DFT results

- BAlAsSb (Pm): SevenNet-0 (machine-learned potential) softest optical mode frequency at q = 0 (negative if unstable) 54.99 cm-1
- gamma-TiAl, (100)-plane biaxial strain: +2.4%: DFT (PBEsol) softest optical mode frequency at q = 0 (negative if unstable) 251.4 cm-1
- MgCdTe2 (I-42d): DFT (PBEsol) softest optical mode frequency at q = 0 (negative if unstable) 39.03 cm-1, relative permittivity ε_r (electronic contribution, averaged over directions) 6.884
- InGaAlSb3 (Imm2), +2% biaxial strain in the (100) plane, other dimensions held: DFT (PBEsol) softest optical mode frequency at q = 0 (negative if unstable) 43.52 cm-1
- SnGeS2 (Pmc21): DFT-LDA softest optical mode frequency at q = 0 (negative if unstable) 45.99 cm-1
- ordered Sn0.5Ge0.25Si0.25 (P-4m2), (001)-plane biaxial strain: -0.5%: PBE+D3(BJ) softest optical mode frequency at q = 0 (negative if unstable) 52.43 cm-1
- Ag3Bi (Pm-3m): PET-OMAD-S (machine-learned potential) softest optical mode frequency at q = 0 (negative if unstable) 70.77 cm-1
- ScAlP2 (P3m1): DFT (PBE) softest optical mode frequency at q = 0 (negative if unstable) 73.83 cm-1, relative permittivity ε_r (electronic contribution, averaged over directions) 8.794, direction-averaged n(0) 2.966
- ThHg2 (P6_3/mmc), (10-10)-plane biaxial strain: -2.4%: MACE-MPA-0 (machine-learned potential) softest optical mode frequency at q = 0 (negative if unstable) 43.35 cm-1
- BeCd2 (Amm2): PET-MAD-S 1.6 (machine-learned potential) softest optical mode frequency at q = 0 (negative if unstable) 32.21 cm-1
- In2GaAlS6 (Cm): MACE-MPA-0 (machine-learned potential) softest optical mode frequency at q = 0 (negative if unstable) 48.08 cm-1
- WMoCSi (P3m1): DFT (PBEsol) softest optical mode frequency at q = 0 (negative if unstable) 168.6 cm-1
- Cu2GaAlO4 (P-3m1), (0001)-plane biaxial strain: +1.2%: DFT (PBEsol) softest optical mode frequency at q = 0 (negative if unstable) 60.54 cm-1, relative permittivity ε_r (electronic contribution, averaged over directions) 5.714
- PbHF (F-43m): DFT (PBE) (remark: doubtful) softest optical mode frequency at q = 0 (negative if unstable) 106.5 cm-1
- half-Heusler ScNiBi (F-43m): MACE-MPA-0 (machine-learned potential) softest optical mode frequency at q = 0 (negative if unstable) 166.5 cm-1
- Mg4HfTiO8 (C2/m): MACE-MPA-0 (machine-learned potential) softest optical mode frequency at q = 0 (negative if unstable) 79.73 cm-1
- VRuO3 (R32): SevenNet-l3i5 (machine-learned potential) (remark: doubtful: it relaxed to a cell whose proportions differ from the given one's by over 8%) softest optical mode frequency at q = 0 (negative if unstable) 69.11 cm-1
- B20 CoGe (P213): DFT (PBE) softest optical mode frequency at q = 0 (negative if unstable) 134.2 cm-1
- Ba10InAl10Pb (Pmm2): MACE-MPA-0 (machine-learned potential) softest optical mode frequency at q = 0 (negative if unstable) 26.63 cm-1
- ordered Mg0.5Zn0.5Cl2 (Cmmm): DFT (PBE) (remark: doubtful) softest optical mode frequency at q = 0 (negative if unstable) 26.16 cm-1
- Pb2ZrTiO6 (P4/mmm), cell parameters taken from Ba2ZrTiO6: DFT (PBEsol) softest optical mode frequency at q = 0 (negative if unstable) -239.8 cm-1
- WZ GaAs: DFT (PBEsol) softest optical mode frequency at q = 0 (negative if unstable) 52.95 cm-1
- cubic SrTiO3: DFT (PBEsol) (remark: doubtful) softest optical mode frequency at q = 0 (negative if unstable) -67.52 cm-1
- LiBiZr2O6 (P4/mmm): MACE-MPA-0+D3(BJ) (machine-learned potential) softest optical mode frequency at q = 0 (negative if unstable) -247.7 cm-1